Computed values

Crystal & System & Functional & Remark & Result \\
\hline
hydrolytic cleavage of the Si–N bond of Si(OH)$_2$-NH in the cyclic silicon nitride cluster Si(OH)$_2$NH(SiH$_2$NH) by aqueous acid (H$_3$O⁺) & 1 M etchant, 3 more waters treated explicitly, associative channel & r2SCAN-D4/SMD//B3LYP-D4 & this method missed its lab check & Gibbs energy of the reactant complex relative to the separated reactants (25 °C) -3.2 kJ/mol; Gibbs energy of the first transition state relative to the separated reactants (Si-O forms, 25 °C) 8.0 kJ/mol; Gibbs energy of the first intermediate relative to the separated reactants (adduct, 25 °C) -34.3 kJ/mol; Gibbs energy of the second intermediate relative to the separated reactants (adduct, 25 °C) -31.9 kJ/mol; Gibbs energy of the product complex relative to the separated reactants (25 °C) -114.8 kJ/mol \\
breaking of the Ge-O bond in a cluster model of GeO$_2$, Ge(OGeH$_3$)(OH)$_2$-OGeH$_3$, on reaction with HF in the aqueous phase & 1 M etchant, 3 more waters treated explicitly, associative channel & PBE0-D3(BJ)/SMD//B3LYP-D4 & this method missed its lab check & Gibbs energy of the reactant complex relative to the separated reactants (25 °C) 7.3 kJ/mol; Gibbs energy of the first transition state relative to the separated reactants (Ge-F forms and 2 H transfers, 25 °C) 43.1 kJ/mol; Gibbs energy of the first intermediate relative to the separated reactants (adduct, 25 °C) 20.2 kJ/mol; Gibbs energy of the second transition state relative to the separated reactants (H transfer, 25 °C) 25.1 kJ/mol; Gibbs energy of the second intermediate relative to the separated reactants (adduct, 25 °C) 12.9 kJ/mol; Gibbs energy of the third transition state relative to the separated reactants (Ge-O breaks, 25 °C) 29.8 kJ/mol \\
aqueous-phase Ge–Ge cleavage reaction of GeH$_2$(GeH$_3$)-GeH$_3$ (a cluster model for Ge) with NH$_3$ & explicit solvation by 3 extra waters, 1 molar etchant, direct channel, not via an adduct & r2SCAN-D4/SMD//B3LYP-D4 & this method missed its lab check & Gibbs energy of the reactant complex relative to the separated reactants (25 °C) 27.5 kJ/mol; Gibbs energy of the first intermediate relative to the separated reactants (with the bond broken and a new group on the center, 25 °C) 138.6 kJ/mol; Gibbs energy of the second intermediate relative to the separated reactants (with the bond broken and a new group on the center, 25 °C) 139.1 kJ/mol; Gibbs energy of the third transition state relative to the separated reactants (H transfer, 25 °C) 144.2 kJ/mol; Gibbs energy of the product complex relative to the separated reactants (25 °C) 61.6 kJ/mol \\
oxidation of the Ga–Sb bond in the GaSb cluster model Ga(OH)$_2$(H$_2$O)-SbH$_2$ by Br$_2$ in aqueous solution & 3 further explicit waters, etchant at 1 mol/L & ωB97M-V/SMD//B3LYP-D4 & this method missed its lab check; includes the metal's uptake of water; the metal may hold too few waters & Gibbs energy of the reactant complex relative to the separated reactants (25 °C) 33.1 kJ/mol; Gibbs energy of the product complex relative to the separated reactants (25 °C) -260.5 kJ/mol \\
reaction [BF$_3$–F]⁻(aq) + H2O (B–F bond scission) & pure water, 3 explicit water molecules added, direct reaction, no adduct formed & LC-ωPBE-D3(BJ)/SMD//B3LYP-D4 & this method missed its lab check & Gibbs energy of the reactant complex relative to the separated reactants (25 °C) 24.8 kJ/mol; Gibbs energy of the transition state relative to the separated reactants (B-O forms and B-F breaks, 25 °C) 142.5 kJ/mol; Gibbs energy of the product complex relative to the separated reactants (25 °C) 41.2 kJ/mol \\
Si–Si bond cleavage in the silicon cluster model SiH(SiH$_3$)$_2$-SiH$_3$ by HF with HCl in aqueous solution & with 3 extra waters treated explicitly, 1 mol L⁻¹ preassembled etchant, direct pathway involving no adduct & PBE0-D3(BJ)/SMD//B3LYP-D4 & this method missed its lab check & Gibbs energy of the reactant complex relative to the separated reactants (25 °C) 27.7 kJ/mol; Gibbs energy of the transition state relative to the separated reactants (Si-F forms, Si-Si breaks and 2 H transfers, 25 °C) 133.8 kJ/mol; Gibbs energy of the product complex relative to the separated reactants (25 °C) -23.0 kJ/mol \\
the aqueous cleavage of the Si-Si bond of Si(SiH3)3-SiH3 (a cluster model of silicon) by HF2⁻ & 3 further explicit waters, etchant at 1 mol/L, associative path & ωB97M-V/C-PCM//B3LYP-D4 & this method missed its lab check & Gibbs energy of the reactant complex relative to the separated reactants (25 °C) 37.7 kJ/mol; Gibbs energy of the first transition state relative to the separated reactants (Si-F forms and 2 H transfers, 25 °C) 76.7 kJ/mol; Gibbs energy of the intermediate relative to the separated reactants (adduct, 25 °C) 73.8 kJ/mol; Gibbs energy of the second transition state relative to the separated reactants (Si-Si breaks and H transfer, 25 °C) 137.1 kJ/mol; Gibbs energy of the product complex relative to the separated reactants (25 °C) -28.1 kJ/mol \\
aqueous cleavage of the Ti-N bond of Ti(OOH)(OH)2-NHTi(OH)3 (a cluster model of titanium nitride in peroxide) by H2O2 (keeping its O-O bond) & 3 additional explicit water molecules, 1 M etchant, pathway in which the metal first binds the incoming group & PBE0-D3(BJ)/SMD//B3LYP-D4 & this method missed its lab check; includes the metal's uptake of water; the metal may hold too few waters; forms with a further bridge, which can be much lower, were left out & Gibbs energy of the reactant complex relative to the separated reactants (25 °C) 1.2 kJ/mol; Gibbs energy of the first transition state relative to the separated reactants (Ti-O forms, 25 °C) 17.5 kJ/mol; Gibbs energy of the intermediate relative to the separated reactants (with the bond whole and a new group other than water on the metal, 25 °C) 4.9 kJ/mol; Gibbs energy of the second transition state relative to the separated reactants (Ti-N breaks, 25 °C) 63.9 kJ/mol; Gibbs energy of the product complex relative to the separated reactants (25 °C) -59.9 kJ/mol \\
Ge-Sn bond breaking by HF$_2$⁻(aq) in GeSn modeled as a Ge(OH)$_3$-SnH$_3$ cluster & 1 M etchant, 3 more waters treated explicitly, associative channel & LC-ωPBE-D3(BJ)/SMD//B3LYP-D4 & this method missed its lab check & Gibbs energy of the reactant complex relative to the separated reactants (25 °C) 22.9 kJ/mol; Gibbs energy of the first transition state relative to the separated reactants (Ge-F forms, 25 °C) 44.0 kJ/mol; Gibbs energy of the first intermediate relative to the separated reactants (adduct, 25 °C) 38.8 kJ/mol; Gibbs energy of the second transition state relative to the separated reactants (Ge-Sn breaks, 25 °C) 128.6 kJ/mol; Gibbs energy of the second intermediate relative to the separated reactants (with the bond broken and a new group on the center, 25 °C) 116.9 kJ/mol; Gibbs energy of the third transition state relative to the separated reactants (Ge-F forms and H transfer, 25 °C) 130.7 kJ/mol \\
aqueous oxidation of the Si-Si bond of Si(OSiH3)(SiH3)2-SiH3 (a cluster model of silicon under its native oxide) by HO2⁻ & microsolvated by 3 additional H2O, c(etchant) = 1 mol/L, oxidation in multiple steps & LC-ωPBE-D3(BJ)/SMD//B3LYP-D4 & this method missed its lab check & Gibbs energy of the reactant complex relative to the separated reactants (25 °C) 21.8 kJ/mol; Gibbs energy of the first intermediate relative to the separated reactants (with the bond whole, 25 °C) 20.5 kJ/mol; Gibbs energy of the second transition state relative to the separated reactants (Si-O forms and Si-O breaks, 25 °C) 29.3 kJ/mol; Gibbs energy of the second intermediate relative to the separated reactants (adduct, 25 °C) 3.2 kJ/mol; Gibbs energy of the third transition state relative to the separated reactants (Si-O forms, Si-Si breaks and O-O breaks, 25 °C) 34.9 kJ/mol; Gibbs energy of the product complex relative to the separated reactants (25 °C) -513.2 kJ/mol \\
the aqueous cleavage of the Hf-O bond of Hf(OH)3-OHf(OH)3 (a cluster model of HfO2) by OH⁻ & 4 further explicit waters, etchant at 1 mol/L, hydrolysis & PBE0-D3(BJ)/SMD//B3LYP-D4 & this method missed its lab check; includes the metal's uptake of water; the metal may hold too few waters; forms with a further bridge, which can be much lower, were left out & Gibbs energy of the reactant complex relative to the separated reactants (25 °C) -89.5 kJ/mol; Gibbs energy of the transition state relative to the separated reactants (Hf-O breaks, 25 °C) -44.6 kJ/mol; Gibbs energy of the product complex relative to the separated reactants (25 °C) -72.6 kJ/mol \\
aqueous cleavage of the Si-Si bond of SiH2(OH)-SiH2BH3⁻ (a cluster model of boron-doped silicon) by HF & 1 M etchant, 3 more waters treated explicitly, associative channel & r2SCAN-D4/SMD//B3LYP-D4 & this method missed its lab check & Gibbs energy of the reactant complex relative to the separated reactants (25 °C) 14.9 kJ/mol; Gibbs energy of the intermediate relative to the separated reactants (adduct, 25 °C) 65.6 kJ/mol; Gibbs energy of the second transition state relative to the separated reactants (Si-Si breaks and H transfer, 25 °C) 120.5 kJ/mol; Gibbs energy of the product complex relative to the separated reactants (25 °C) -90.3 kJ/mol \\
the aqueous cleavage of the Si-Ge bond of SiH2(GeH3)-GeH3 (a cluster model of SiGe) by H2F3⁻ & 3 further explicit waters, etchant at 1 mol/L, associative path & ωB97M-V/C-PCM//B3LYP-D4 & this method missed its lab check & Gibbs energy of the reactant complex relative to the separated reactants (25 °C) 41.0 kJ/mol; Gibbs energy of the first transition state relative to the separated reactants (Si-F forms and 2 H transfers, 25 °C) 77.0 kJ/mol; Gibbs energy of the first intermediate relative to the separated reactants (adduct, 25 °C) 62.4 kJ/mol; Gibbs energy of the second intermediate relative to the separated reactants (with the bond broken and a new group on the center, 25 °C) 85.8 kJ/mol; Gibbs energy of the third transition state relative to the separated reactants (4 H transfers, 25 °C) 93.2 kJ/mol; Gibbs energy of the product complex relative to the separated reactants (25 °C) -41.9 kJ/mol \\
Si-H cleavage by NH$_2$O⁻(aq) in SiH(SiH$_3$)$_2$-H (cluster model for Si) & 1 M etchant, 3 more waters treated explicitly, associative channel & PBE0-D3(BJ)/SMD//B3LYP-D4 & this method missed its lab check & Gibbs energy of the reactant complex relative to the separated reactants (25 °C) 27.1 kJ/mol; Gibbs energy of the first transition state relative to the separated reactants (Si-O forms, 25 °C) 28.7 kJ/mol; Gibbs energy of the intermediate relative to the separated reactants (adduct, 25 °C) 14.2 kJ/mol; Gibbs energy of the second transition state relative to the separated reactants (Si-H breaks and H transfer, 25 °C) 70.4 kJ/mol; Gibbs energy of the product complex relative to the separated reactants (25 °C) -31.6 kJ/mol \\
Si-Si scission by H2O(l) (Si model cluster: Si(OH)$_3$-SiH$_3$) & microsolvated by 2 additional waters, in pure water, associative channel & r2SCAN-D4/SMD//B3LYP-D4 & this method missed its lab check & Gibbs energy of the reactant complex relative to the separated reactants (25 °C) 8.8 kJ/mol; Gibbs energy of the first intermediate relative to the separated reactants (adduct, 25 °C) 81.1 kJ/mol; Gibbs energy of the second intermediate relative to the separated reactants (adduct, 25 °C) 61.6 kJ/mol; Gibbs energy of the third transition state relative to the separated reactants (Si-Si breaks, 25 °C) 88.0 kJ/mol; Gibbs energy of the product complex relative to the separated reactants (25 °C) -99.8 kJ/mol \\
breaking of the Si-O bond in a cluster model of SiO$_2$, Si(OH)F$_2$-OSi(OH)$_3$, on reaction with HF in the aqueous phase & 1 M etchant, 3 more waters treated explicitly, associative channel & ωB97M-V/SMD//B3LYP-D4 & this method missed its lab check & Gibbs energy of the reactant complex relative to the separated reactants (25 °C) 8.9 kJ/mol; Gibbs energy of the first transition state relative to the separated reactants (Si-F forms, 25 °C) 32.4 kJ/mol; Gibbs energy of the first intermediate relative to the separated reactants (adduct, 25 °C) 6.9 kJ/mol; Gibbs energy of the second transition state relative to the separated reactants (H transfer, 25 °C) 26.8 kJ/mol; Gibbs energy of the second intermediate relative to the separated reactants (adduct, 25 °C) 24.1 kJ/mol; Gibbs energy of the product complex relative to the separated reactants (25 °C) 18.1 kJ/mol \\